Simulation summary

compound & space group & case & method & remark & result \\
\hline
alpha-quartz SiO2 & P3221 & C on O's site next to Zr on Si's site, charge +2, C1 symmetry, local vibrational mode: the only one, mainly a stretch of O-C & HSE06 at r²SCAN's lattice & its lab check passed, but had no case like this & harmonic wavenumber 1610 cm-1 \\
V + Pd system (two neutral atoms in free space) & - & b = 0 trajectory on the lowest electronic state found, as a function of relative translational energy & scalar-relativistic Hartree-Fock & not checked against measurements & minimum internuclear distance at a collision energy of 3 eV 1.819 Å; minimum internuclear distance at a collision energy of 10 eV 1.556 Å; minimum internuclear distance at a collision energy of 30 eV 1.295 Å; minimum internuclear distance at a collision energy of 100 eV 1.033 Å; minimum internuclear distance at a collision energy of 300 eV 0.809 Å; minimum internuclear distance at a collision energy of 1000 eV 0.599 Å \\
reaction Ta(CH3)3Cl2(g) + 25/2 SiH2Cl2(g) → TaSi2(s) + 15/2 SiHCl3(g) + 3 SiH3CH3(g) + 2 H2(g) + 9/2 HCl(g) & - & - & rev-vdW-DF2 & this method missed its lab check, putting depositions too far uphill & ΔE$_{elec}$ of reaction -0.20 eV; reaction Gibbs energy at 200 °C with all gaseous species at partial pressures of 1 bar -1.70 eV; reaction Gibbs energy at 300 °C with all gaseous species at partial pressures of 1 bar -1.99 eV; reaction Gibbs energy at 400 °C with all gaseous species at partial pressures of 1 bar -2.28 eV \\
bare W(110) & - & reaction Zr(NMe2)4 → Zr(NMe2)3* + NMe2* (Zr(NMe2)4 = tetrakis(dimethylamido)zirconium) at a full inhibitor layer of bis(dimethylamino)dimethylsilane (bound by SiMe2(NMe2)2 → SiC4H12N* + C2H6N*; 1.3 per nm²), 1.48 nm² cell & optB88-vdW//r²SCAN+rVV10 & not checked against measurements; the inhibitors move aside, over an unknown barrier & energy of the transition state with respect to the separated reactants 1.07 eV; activation energy from the adsorbed state 2.04 eV; transition-state destabilization by the inhibitor (positive if raised), inhibited minus uninhibited surface at their respective best sites 4.19 eV \\
diamond cubic Si & No. 227 & vacancy (V$_{\mathrm{Si}}$), spin-polarized, total moment 0 μB at charge state 0 and 1 μB at charge state -1 & HSE06 hybrid DFT & the spin is unsure & (0/−) level relative to the valence band maximum 0.77 eV; (0/−) level's depth below the conduction band minimum 0.37 eV \\
Pca2_1 Hf$_{0.5}$Zr$_{0.5}$O$_{2}$:(Y,Ga) with 3.12% Y and 3.12% Ga on the cation sublattice and 1.56% charge-compensating V_O on the O sublattice & - & zero stress, one Hf$_{15}$Zr$_{15}$YGaO$_{63}$ SQS supercell, coherent switching path through the t-phase & r2SCAN meta-GGA & not checked against measurements & ferroelectric switching barrier 40.1 meV per formula unit; relative energy of the reversed state (initial state = 0, dopants not redistributed) 22.3 meV per formula unit; spontaneous polarisation along c, taken as half the switched charge 45.9 μC cm⁻² \\
amorphous MoO$_{3}$ with 4.1 × 10¹⁴ OH/cm² (model of Mo native oxide) & - & reaction O-H* + Hf(NMe2)4 → O-Hf(NMe2)3* + HNMe2 (Hf(NMe2)4 = tetrakis(dimethylamido)hafnium) at a full inhibitor layer of (dimethylamino)trimethylsilane (bound by SiMe3(NMe2) + H* → SiC3H9* + C2H7N; 2.7 per nm²), cell footprint 1.46 nm², gas pressure set to 10 Pa & transition-state theory on rev-vdW-DF2//r²SCAN+rVV10 & not checked against measurements; a surface atom is drawn up, over an unknown barrier; from a constrained structure, not a true saddle; its electronic state is in doubt; may be too low, as electrons probably enter the slab's coarsely sampled conduction band; one patch of a glass that a learned potential made; the top may be a constrained point on the way into the layer; with estimated vibrations & log10 of the net turnover frequency in s⁻¹ at 150 °C, neglecting competing reactions -6.8; log10 of the net turnover frequency in s⁻¹ at 250 °C, neglecting competing reactions -6.2; log10 of the net turnover frequency in s⁻¹ at 350 °C, neglecting competing reactions -5.8 \\
Ru(cyclo[C(CHCH3)CHCHCHCH])(EtCp) adsorbed on Ru(10-11) & - & - & r²SCAN+rVV10//rev-vdW-DF2 & the same calculation in rev-vdW-DF2 missed its lab check & E$_{form}$ (ref. Ru(s), CH$_{4}$(g), H$_{2}$(g)) 11.37 eV \\
adsorbed Ta(C$_{2}$H$_{5}$)Cl$_{4}$ on Al-terminated Al$_{3}$Ta(110) & - & - & RPBE//rev-vdW-DF2 & the same calculation in rev-vdW-DF2 missed its lab check & ΔE$_{f}$ [Ta(s), CH$_{4}$(g), HCl(g), H$_{2}$(g) reference] -1.85 eV \\
the gas-phase dissociative ionization e⁻ + ZnH(SiH3) → Zn(SiH3)⁺ + H + 2 e⁻ & - & - & CCSD(T)//ωB97X-D3(BJ) & not checked against measurements & thermochemical threshold E$_{th}$(0 K) 10.09 eV \\
slab model of the orthorhombic Pca21 Hf$_{0.5}$Zr$_{0.5}$O$_{2}$ (011) surface (free-standing, 4 cation layers) & - & polar axis along c, alternating Hf and Zr planes, 1 OH⁻ adsorbed on the positive surface and 1 H⁺ on the negative surface per 37 Å² cell & LDA on r²SCAN+rVV10 geometries & not checked against measurements; sensitive to the arrangement of H & vacuum level offset ΔE$_{vac}$ (positive polar face minus negative polar face) 0.97 eV \\
an extra In atom in amorphous silicon oxycarbide with 9% C and no H & - & charge 0, mean over cells' lowest sites & r2SCAN meta-GGA & not checked against measurements; the glass is a bond-switching model; charge or spin leaves the guest in some cells & E$_{sol}$ vs. bulk In 1.55 eV; solution energy relative to an isolated In atom -0.84 eV \\
an adlayer of atomic Si on Si-terminated CoSi2(111) & - & 1.12 nm² cell & r²SCAN+rVV10//rev-vdW-DF2 & not checked against measurements; lies above a mixture of thinner and denser layers in rev-vdW-DF2 & E$_{form}$ per adsorbate (mean, 2.7 nm⁻², reference states SiH$_{4}$(g), H$_{2}$(g)) -0.26 eV; E$_{form}$ per adsorbate (mean, 5.4 nm⁻², reference states SiH$_{4}$(g), H$_{2}$(g)) -0.08 eV; E$_{form}$ per adsorbate (mean, 8.1 nm⁻², reference states SiH$_{4}$(g), H$_{2}$(g)) -0.16 eV; E$_{form}$ per adsorbate (mean, 10.8 nm⁻², reference states SiH$_{4}$(g), H$_{2}$(g)) -0.17 eV; E$_{form}$ per adsorbate (mean, 13.5 nm⁻², reference states SiH$_{4}$(g), H$_{2}$(g)) -0.24 eV \\
monoclinic HfO$_{2}$ & - & Ca-on-Hf substitution (Ca$_{\mathrm{Hf}}$), defect charge -2, concentration 1e20 cm⁻³, carrier-phonon scattering not included & HSE06 (partly with r²SCAN force constants) + T-matrix and Boltzmann transport & the same calculation in r2SCAN missed its lab check on dopants that give free carriers; the defect's scattering is probably a little low; the host's anharmonic force constants fit less well than usual & avg. phonon-defect scattering rate (ΔIFC only, f = 1.5 THz) 1.7 ns⁻¹; avg. phonon-defect scattering rate (ΔIFC only, f = 2 THz) 6.0 ns⁻¹; avg. phonon-defect scattering rate (ΔIFC only, f = 3 THz) 30 ns⁻¹; avg. phonon-defect scattering rate (ΔIFC only, f = 4 THz) 47 ns⁻¹; avg. phonon-defect scattering rate (ΔIFC only, f = 6 THz) 77 ns⁻¹; avg. phonon-defect scattering rate (ΔIFC only, f = 8 THz) 82 ns⁻¹ \\
elementary step CNH$_{2}$* → NH$_{2}$* + C* on Al-terminated θ-phase CuAl$_{2}$(001) & - & - & RPBE//rev-vdW-DF2 & - & energy barrier for the surface reaction from the adsorbed initial state 0.83 eV \\
monoclinic ZrO$_{2}$ & - & Cl–H defect pair (Cl$_{\mathrm{O}}$–H$_{\mathrm{i}}$), charge state 0, at the O site coordinated by 3 Zr at 2.05–2.16 Å & r2SCAN meta-GGA & such values missed their lab check & initial-state O 1s BE shift vs. pristine bulk (one atom, 2.4 Å from defect center) -0.03 eV; initial-state contribution to the O 1s XPS binding-energy shift from the pristine crystal, averaged over 2 atoms 2.7 Å from the defect centre 0.10 eV; initial-state O 1s core-level binding-energy shift relative to the perfect crystal (single atom 3.0 Å from the defect center, lower value of the 2 inequivalent sites at that distance) -0.23 eV; initial-state O 1s core-level shift (CLS, binding-energy scale) from pristine bulk for one atom in the shell 3.0 Å from the defect center, higher in value of the shell's 2 site classes -0.04 eV; initial-state O 1s BE shift vs. pristine bulk (one atom, 3.1 Å from defect center) -0.11 eV; initial-state O 1s BE shift vs. pristine bulk (one atom, 3.2 Å from defect center) -0.16 eV \\